Br6CaNa2Sn [R3], neutral Na-site vacancy (VNa) (site 1 of 2), 30-atom supercell by DFT (r2SCAN) => cell spin magnetic moment 1 μ_B, maximum atom-resolved spin moment 0.267 μ_B